When K2CoSe2 (Ibam, No. 72) is calculated with r2SCAN, the minimum magnon velocity v_min is 1.7 km/s.
We ran r2SCAN on Pt2VGa (P4/mmm) and found that its minimum magnon velocity v_min is 85 km/s.
We ran r2SCAN on Ca3Mn2O6 (I4/mmm, No. 139) and found that its minimum magnon velocity v_min is 0.85 km/s.
We ran r2SCAN on CrNiB (C2/m, No. 12) (remark: The state that began with all its spins parallel has lost its moments, and lies 127 meV per spin above this order in r2SCAN, which is far less than parallel spins do in the model. So its spins don't follow the model, and none of these values can be relied on) and found that its minimum magnon velocity v_min is 34 km/s.
When MgTi2MnIr2Ga2 (P-4m2, No. 115) is calculated with r2SCAN, the minimum magnon velocity v_min is 16 km/s.
We ran r2SCAN on YCo3Sn2 (P6/mmm, No. 191) and found that its minimum magnon velocity v_min is 28 km/s.
When Zr3Co2IrGa3 (P-62m, No. 189) is calculated with r2SCAN, the minimum magnon velocity v_min is 44 km/s.
We ran r2SCAN on La2MgMnSe5 (Cmc21, No. 36) and found that its minimum magnon velocity v_min is 0.12 km/s.